Calculations on Cd3Pr (space group R-3m) with DFT-r2SCAN (remark: doubtful) yield a density of states within about 0.4 eV of the Fermi level of 0.957 states/eV per atom.

With DFT (LDA), we obtain for Sc3C2F (space group P-3m1) (P-3m1 order with 17% unlike pairs) a density of states within about 0.4 eV of the Fermi level of 0.531 states/eV per atom.